Calculations on an In atom (bonded to 6 O; 3.92 Å from the defect) at an O vacancy holding one H (charge +1; as H on metal; the missing O was bonded to 3 In and 1 Zn; nearest metals In at 2.1 Å, Zn at 2.4 Å, In at 2.6 Å, In at 2.7 Å and In at 3.0 Å) in amorphous In-Zn oxide (In:Zn = 2:1) with DFT (r2SCAN) (remark: not checked against measurements; a learned potential made the glass; includes a lasting rearrangement of the glass; without the cell's charged background, about 0.2 eV higher per unit of positive charge; with the core hole its sign may differ) yield an In 1s XPS binding energy shift (initial-state approximation) referenced to the mean of all In sites in the defect-free film of 0.07 eV and an initial-state ΔBE(In 1s) vs. the same atom without the defect of 0.25 eV.

Calculations on an In atom (neighbours O at 2.09, 2.23, 2.24, 2.34 and 2.58 Å; H at 1.83 Å; nearest metal In at 3.19 Å; 1.83 Å from the defect) at an O vacancy with one H 3.3 Å away (charge -1; as H on metal; the missing O was bonded to 3 In; the metals nearest to the vacant site are In at 1.4 Å, In at 1.9 Å, In at 2.3 Å, In at 3.1 Å and In at 3.8 Å) in amorphous In₂O₃ (a-In₂O₃) with DFT (r2SCAN) (remark: not checked against measurements; a learned potential made the glass; metals trap two of the electrons, and in HSE06 such forms are almost never as stable as charge +1; without the cell's charged background, about 0.2 eV higher per unit of positive charge; with the core hole its sign may differ) yield an In 1s XPS binding energy shift (initial-state approximation) referenced to the mean of all In sites in the defect-free film of 0.43 eV and an initial-state ΔBE(In 1s) vs. the same atom without the defect of 0.22 eV.

Calculations on an In atom (with a share of the trapped electrons; neighbours O at 2.21, 2.26, 2.34 and 2.54 Å; nearest metal Ga at 3.19 Å; 1.75 Å from the defect) at an O vacancy (charge 0; the missing O was bonded to 1 In, 1 Ga and 1 Zn; nearest metals In at 1.8 Å, Ga at 2.5 Å, Zn at 2.6 Å, Zn at 2.7 Å and In at 3.3 Å) in amorphous multicomponent oxide with In, Ga and Zn cations in a mole ratio of 3:2:1 with DFT (r2SCAN) (remark: not checked against measurements; a learned potential made the glass; it may ionize in a larger cell; with the core hole its sign may differ) yield an In 1s XPS binding energy shift (initial-state approximation) referenced to the mean of all In sites in the defect-free film of 0.16 eV and an initial-state ΔBE(In 1s) vs. the same atom without the defect of -0.09 eV.

Calculations on an In atom (bonded to 5 O; to 4 O without the defect; 3.42 Å from the defect) at an O vacancy (charge +2; the missing O was bonded to 2 Ga and 2 Zn; nearest metals Ga at 2.1 Å, Zn at 2.2 Å, Zn at 2.3 Å, Ga at 2.4 Å and In at 3.4 Å) in a-InGaZnO₄ (cooling rate 3 K/ps) with DFT (r2SCAN) (remark: not checked against measurements; a learned potential made the glass; without the cell's charged background, about 0.2 eV higher per unit of positive charge; with the core hole its sign may differ) yield an In 1s XPS binding energy shift (initial-state approximation) referenced to the mean of all In sites in the defect-free film of 0.06 eV and an initial-state ΔBE(In 1s) vs. the same atom without the defect of -0.11 eV.

Calculations on an In atom (neighbours O at 2.08, 2.09, 2.13, 2.21, 2.21 and 2.64 Å; nearest metal Ga at 3.25 Å; 2.59 Å from the defect) at interstitial H (charge +1; as a hydroxyl; nearest metals Ga at 2.2 Å, In at 2.6 Å, In at 2.6 Å, In at 2.7 Å and In at 2.7 Å) in amorphous indium gallium oxide with an atomic In:Ga ratio of 3:1 with DFT (r2SCAN) (remark: not checked against measurements; a learned potential made the glass; without the cell's charged background, about 0.2 eV higher per unit of positive charge; with the core hole its sign may differ) yield an In 1s XPS binding energy shift (initial-state approximation) referenced to the mean of all In sites in the defect-free film of 0.27 eV and an initial-state ΔBE(In 1s) vs. the same atom without the defect of 0.29 eV.

With DFT (r2SCAN), we obtain for an In atom (with a share of the trapped electrons; neighbours O at 2.11, 2.17, 2.40 and 2.42 Å; nearest metal Zn at 2.57 Å; 2.39 Å from the defect) at an O vacancy holding one H (charge -1; as H on metal; the missing O was bonded to 2 In and 2 Zn; nearest metals Zn at 1.7 Å, Zn at 1.9 Å, In at 2.4 Å, Zn at 2.5 Å and Ga at 3.2 Å) in amorphous multicomponent oxide with In, Ga and Zn cations in a mole ratio of 3:1:1 (remark: not checked against measurements; a learned potential made the glass; it may ionize in a larger cell; metals trap two of the electrons, and in HSE06 such forms are almost never as stable as charge +1; includes a lasting rearrangement of the glass; without the cell's charged background, about 0.2 eV higher per unit of positive charge; with the core hole its sign may differ) an In 1s XPS binding energy shift (initial-state approximation) referenced to the mean of all In sites in the defect-free film of 0.13 eV and an initial-state ΔBE(In 1s) vs. the same atom without the defect of -0.25 eV.

Calculations on an In atom (bonded to 6 O; 3.88 Å from the defect) at an O vacancy (charge 0; the missing O was bonded to 1 In and 2 Ga; nearest metals Ga at 1.5 Å, In at 2.1 Å, Ga at 2.1 Å, In at 3.0 Å and In at 3.5 Å) in amorphous indium gallium oxide with an atomic In:Ga ratio of 2:1 with DFT (r2SCAN) (remark: not checked against measurements; a learned potential made the glass; with the core hole its sign may differ) yield an In 1s XPS binding energy shift (initial-state approximation) referenced to the mean of all In sites in the defect-free film of 0.23 eV and an initial-state ΔBE(In 1s) vs. the same atom without the defect of 0.06 eV.

Calculations on an In atom (bonded to 5 O; 3.00 Å from the defect) at an O vacancy (charge +2; the missing O was bonded to 2 In and 1 Ga; nearest metals Ga at 2.0 Å, In at 2.1 Å, In at 2.5 Å, In at 3.0 Å and In at 3.2 Å) in amorphous indium gallium oxide with an atomic In:Ga ratio of 1:2 with DFT (r2SCAN) (remark: not checked against measurements; a learned potential made the glass; without the cell's charged background, about 0.2 eV higher per unit of positive charge; with the core hole its sign may differ) yield an In 1s XPS binding energy shift (initial-state approximation) referenced to the mean of all In sites in the defect-free film of 0.05 eV and an initial-state ΔBE(In 1s) vs. the same atom without the defect of 0.17 eV.

With DFT (r2SCAN), we obtain for an In atom (with a share of the trapped electrons; neighbours O at 2.14, 2.16, 2.17 and 2.22 Å; nearest metal In at 2.93 Å; 1.98 Å from the defect) at an O vacancy (charge 0; the missing O was bonded to 2 In and 1 Zn; nearest metals In at 2.0 Å, In at 2.1 Å, Zn at 2.6 Å, Zn at 2.8 Å and Zn at 3.4 Å) in amorphous indium zinc oxide with an atomic In:Zn ratio of 1:3 (remark: not checked against measurements; a learned potential made the glass; it may ionize in a larger cell; with the core hole its sign may differ) an In 1s XPS binding energy shift (initial-state approximation) referenced to the mean of all In sites in the defect-free film of 0.28 eV and an initial-state ΔBE(In 1s) vs. the same atom without the defect of 0.39 eV.